gaseous GaHFCl, name: chlorofluorohydridogallium by CCSD(T)//ωB97X-D3(BJ) (remark: not checked against measurements) -> IP_ad 11.52 eV, AEA 1.10 eV, vertical detachment energy of the anion 2.33 eV
gaseous As(NMe2)3, name: tris(dimethylamino)arsine by ωB97M-V without VV10//ωB97X-D3(BJ) -> μ_tot 0.48 D
a-InGaZnO4 at a low density of 4.75 g/cm³, H atom (of a hydroxyl; nearest O at 0.996 and 1.74 Å; its O has Zn at 2.12 Å (which has 4 O), Zn at 2.13 Å (4 O), In at 2.21 Å (6 O)) at interstitial H (charge +1; as a hydroxyl; nearest metals Zn at 2.5 Å, In at 2.6 Å, Zn at 2.6 Å, In at 2.8 Å and In at 3.0 Å) by HSE06 on r²SCAN geometries (remark: such values missed their lab check, which had only other elements; a learned potential made the glass) -> NQCC C_Q for ²H 0.204 MHz, quadrupolar asymmetry parameter ηQ 0.06
Si-I, point defect Sn_Si, 1 × 10²⁰ neutral defects per cubic centimeter by r²SCAN + T-matrix and Boltzmann transport (remark: this method missed its lab check) -> phonon heat conductivity at a temperature of 200 K 106 W/(m·K), phonon heat conductivity at a temperature of 400 K 60.0 W/(m·K), phonon heat conductivity at a temperature of 600 K 42.6 W/(m·K)
asymmetric 40.5° grain boundary (5 -14 3)/(-5 -13 6) (Σ23) in bcc Nb by GGA-PBEsol (remark: not checked against measurements; may depend on the cell's size) -> grain boundary energy per unit area 1.26 J m-2
2H-WSe2 [P63/mmc], interstitial H by DD-RSH-CAM (remark: not checked against measurements) -> (+1/0) thermodynamic transition level above the valence band edge 1.14 eV, (+1/0) thermodynamic transition level below the conduction band edge 0.37 eV
β-Si3N4(0001) covered with NH2 (6.0 nm⁻²) and NH (6.0 nm⁻²), band of the symmetric C-H stretch of CH3 bonded to Si (2 modes per cell) at the reacting site after the step N-H* + SiMe3(NMe2) → N-SiMe2(NMe2)* + CH4, in-plane cell area of 1.5 nm² by GGA-PBEsol (remark: not checked against measurements; the product may have lower forms) -> infrared intensity per cell for polarization perpendicular to the surface 5.0 km/mol
baddeleyite-type HfO2, point defect Ti_Hf, global-minimum configuration found for each charge state by HSE06 (remark: the supercell may bias an open shell's anisotropy; not checked against measurements) -> lowest principal value of the elastic dipole tensor for q = +1, EF = E_VBM (positive = expansive) -10.9 eV, second-largest principal value of the elastic dipole tensor Pij at q = +1 with the Fermi level at the valence band edge (positive sign for expansion) -5.4 eV, P1 in the +1 charge state for EF = Ev (elastic dipole principal values ordered P1 ≥ P2 ≥ P3, positive for dilatation of the crystal) -4.2 eV
gas-phase reaction HfCp2Cl2 + Si(OH)(CH3)(OSiH3)2 → Hf(OSi(CH3)(OSiH3)2)CpCl2 + CpH, second reactant: a molecular model of a silanol beside a methyl; surface modeled: a low-k organosilicate by transition-state theory with Eckart tunneling on PBE0-D3(BJ)//ωB97X-D3(BJ) (remark: not checked against measurements) -> log₁₀ of the second-order rate constant (cm³ molecule⁻¹ s⁻¹) in the infinite-pressure limit at 100 °C -22.9, log₁₀ of the second-order rate constant (cm³ molecule⁻¹ s⁻¹) in the infinite-pressure limit at 200 °C -21.8, log₁₀ of the second-order rate constant (cm³ molecule⁻¹ s⁻¹) in the infinite-pressure limit at 300 °C -21.1, log₁₀ of the second-order rate constant (cm³ molecule⁻¹ s⁻¹) in the infinite-pressure limit at 400 °C -20.5
gas-phase reaction GaCl3(NMe3) → GaCl3 + NMe3 by PBE0-D3(BJ) (remark: this method missed its lab check) -> bond dissociation enthalpy at 298 K 156.5 kJ/mol, entropy of reaction at 298 K and 1 bar 172 J/(mol K)
manganese at the Σ27 (115)[1-10] symmetric tilt boundary in face-centered cubic copper, ground-state solute position, one solute per 1.00 nm² of boundary by r²SCAN -> distance from the Mn solute to the nearest Cu atom 2.55 angstrom, Bader charge on the Mn solute atom 0.75 e, Hirshfeld-projected local moment on the Mn impurity atom 4.05 Bohr magnetons, Voronoi cell volume of the Mn solute 13.1 Å^3
the reaction Mo(C2H5)Br3* + H* → MoBr3* + C2H6* on Mo(110) by rev-vdW-DF2 (remark: a reactant or product has no intact minimum; further bonds break past the saddle) -> Mo-C bond length in the transition state (breaking bond) 2.30 angstrom, C-H bond length in the transition state (forming bond) 1.41 angstrom, magnitude of the TS imaginary frequency with the slab atoms held fixed 776 1/cm, net atomic Bader charges summed over the adsorbate in the transition state -1.17 e, E_ZPE(TS) − E_ZPE(IS) 0.01 eV
the reactant complex of the gas-phase ligand exchange SiH3N(CH3)2 + AlI3 → SiH2IN(CH3)2 + AlHI2, singlet by ωB97X-D3(BJ) -> Si–H distance (bond broken in the reaction) 1.47 angstrom, MBO(Si–H) for the bond broken during the reaction 0.96, Al–I distance (bond broken in the reaction) 2.48 angstrom, MBO(Al–I) for the bond broken during the reaction 1.11, silicon–iodine distance for the bond that the reaction forms 3.64 angstrom, Mayer bond order of the Si–I bond formed in the reaction 0.06
monoclinic ZrO2 [P21/c], Co on Zr's site, net spin 5 μB at charge +2 and 4 μB at charge +1 by HSE06 + one-dimensional multiphonon theory (remark: the same atoms are lower as another defect; the spin is unsure; the host also self-traps holes; such values missed their lab check badly, and real capture can be far faster) -> direct nonradiative multiphonon hole capture cross section at T = 300 K, initial charge state +1 9e-19 cm², direct nonradiative multiphonon hole capture cross section at T = 150 K, initial charge state +1 5.4e-20 cm², direct nonradiative multiphonon hole capture cross section at T = 450 K, initial charge state +1 3.8e-18 cm², direct multiphonon rate coefficient for hole capture at T = 300 K into the defect with initial charge q = +1 5.8e-12 cm³/s, activation energy of the hole capture cross section near 300 K for charge state +1 0.10 eV
the gas-phase ligand exchange SiHCl3 + Si2H6 → SiH2Cl2 + SiH3SiH2Cl by transition-state theory with Eckart tunneling on ωB97M-V//ωB97X-D3(BJ) (remark: not checked against measurements) -> log₁₀ reaction probability per collision (100 °C, high-pressure limit) -29.9, log₁₀ reaction probability per collision (200 °C, high-pressure limit) -24.5, log₁₀ reaction probability per collision (300 °C, high-pressure limit) -21.1, log₁₀ reaction probability per collision (400 °C, high-pressure limit) -18.6
slab model of the orthorhombic Pca21 Hf0.5Zr0.5O2 (111) surface (free-standing, 6 cation layers), [001] polar axis, alternating Hf/Zr cation planes, OH⁻ adsorption on the positive face and H⁺ adsorption on the negative face, 2 of each per 91 Å² (1×2) cell by r²SCAN+rVV10 (remark: the same calculation in HSE06 missed its lab check; sensitive to the arrangement of H; the k-mesh can miss a band edge) -> ionization energy (IE) from the bulk VBM at the face with positive polarization charge 7.02 eV, IP (bulk VBM, P⁻ surface) 6.38 eV
α-Al2O3 [R-3c, #167], point defect K_Al by HSE06 -> zero-phonon line for electron capture in charge state -1 5.96 eV, dFC (electron capture, initial charge state -1) 1.55 eV, average phonon energy for electron capture in charge state -1 89 meV, HR factor S, lower limit (e⁻ capture, charge state -1) 17.4, configuration-coordinate crossing-point barrier for electron capture by the -1 charge state 3.15 eV, PL band maximum ħω_max for radiative capture of a CBM electron in charge state -1 4.41 eV
magnesium and titanium co-doped AlN, hexagonal BN-like polymorph with planarity enforced, 8.33% and 8.33% of cation sites respectively, stress-free, Al40Mg4Ti4N48 SQS supercell, one configuration by r²SCAN+rVV10 -> volume/cation 19.95 Å^3, c/a ratio 1.252
N-transfer step from adsorbed CCN to the Ir(111) surface, CCN* → C2* + N* by RPBE//rev-vdW-DF2 -> activation energy from the adsorbed reactant 2.82 eV
dissociation of adsorbed MoO2Br2 into MoO2Br* and Br* on Si-terminated t-MoSi2(112) (tetragonal) by optB88-vdW//rev-vdW-DF2 (remark: the same calculation in rev-vdW-DF2 missed its lab check) -> activation energy from the adsorbed reactant 0.15 eV, transition-state energy referenced to the vapour-phase reactant -2.95 eV
bcc Mo(110) / Ca-terminated CrB-type CaSi(010) junction, stack order bottom → top, 15:6 coincidence-lattice match, strained by at most 0.5%, twist angle 19° between consecutive crystals' close-packed rows by RPBE (remark: the same calculation in r2SCAN missed its lab check; an idealized interface; a lower structure may exist) -> work of adhesion between lower molybdenum and upper CaSi 1.26 J m-2
clean NiAl (110) facet, HfCl4 adsorbed on a full inhibitor layer of aniline (bound by aniline → C6H6N* + ½ H2; 4.3 per nm²), less one molecule per cell,, A = 0.92 nm² per cell by r²SCAN+rVV10 (remark: not checked against measurements) -> adsorption energy for molecular (undissociated) adsorption, negative if favorable -0.64 eV
Al(CH3CH(CH2)CH3)Cl2 adsorbed on Al/Ir-terminated IrAl(110) by rev-vdW-DF2 (remark: this method missed its lab check) -> adsorption energy (negative values indicate binding) -2.16 eV, ΔEf [Al(s), CH4(g), HCl(g), H2(g) reference] -1.78 eV
ilmenite polymorph of BaSnO3, SG R-3, σij = 0 by HSE06 on r²SCAN+rVV10 geometries (remark: not checked against measurements; the ilmenite-type cell's phonons weren't tested) -> theoretical energy band gap 4.49 eV
a-InGaZnO (In:Ga:Zn = 1:3:2) with one O atom replaced by Cl, site: O, original coordination: 2 Ga (1.84, 1.85 Å) + 1 Zn (1.99 Å), Fermi level: CBM, reference states: ½Cl2 and ½O2 by HSE06 (relaxed in HSE06) (remark: a learned potential made the glass; not checked against measurements; one site in one model; includes a lasting rearrangement of the glass) -> defect formation energy, q = -1 2.70 eV
the gas-phase dissociative ionization e⁻ + Zr(SH)3 → Zr(SH)2⁺ + SH + 2 e⁻ by B2GP-PLYP-D3(BJ)//ωB97X-D3(BJ) (remark: not checked against measurements) -> thermochemical threshold Eth(0 K) 10.80 eV
GaAl7N8 [Cm, #8], point defect Be_Ga, chemically ordered alloy by r²SCAN with HSE06 band edges + a polaron self-interaction correction (remark: the host's gap may be too narrow; this method missed its lab check) -> (0/-1) thermodynamic transition level above the valence band edge 1.23 eV, (0/-1) thermodynamic transition level below the conduction band edge 4.00 eV
free pair of neutral xenon atoms, lowest-lying state found, unrestricted orbitals by scalar-relativistic r²SCAN -> S² expectation value at an internuclear distance of 0.8 Å 12.01, S² expectation value at an internuclear distance of 0.9 Å 2.00, S² expectation value at an internuclear distance of 1 Å 2.00, S² expectation value at an internuclear distance of 1.1 Å 2.00, S² expectation value at an internuclear distance of 1.2 Å 2.00, S² expectation value at an internuclear distance of 1.3 Å 2.01
zinc-blende CdS, point defect P_S by DD-RSH-CAM -> distance between P and its nearest neighbor Cd in the 0 charge state 2.52 angstrom, off-center distance of the P dopant, charge state 0 0.07 angstrom, distance between P and its nearest neighbor Cd in the -1 charge state 2.47 angstrom, off-center distance of the P dopant, charge state -1 0.01 angstrom
zinc-blende ZnS(110), with one H2S for each top Zn, a third of them split into SH and H, Cl atom (in ClMoO2; bonded to Mo) of the adsorbed product of the step S-H* + MoO2Cl2 → S-MoO2Cl* + HCl, at a coverage of 0.82/nm² by PBEsol ΔSCF on r²SCAN+rVV10 geometries (remark: its lab check passed, but had no case like this; the surface is metastable, as it has a lower form; the product may have lower forms) -> Cl 2p3/2 core ionization energy (relative to the vacuum level of the surface with no adsorbate, calibrated using one experimental peak) 204.15 eV
first-order saddle point for formation of MoBr3 and HBr from MoBr4 and atomic H via gas-phase abstraction, quartet path by ωB97X-D3(BJ) -> modulus of the imaginary frequency ω‡ 952 1/cm, Σq_Hirshfeld (atoms of reactant 1) -0.03 e, fragment spin population of reactant 1 2.35
amorphous 1:3:6 indium-gallium-zinc oxide, O atom (bonded to 1 In and 3 Zn at 1.90 to 2.15 Å), quenched sample no. 4, free of defects by r²SCAN with semicore states (remark: such values missed their lab check; a learned potential made the glass) -> ¹⁷O C_Q -3.10 MHz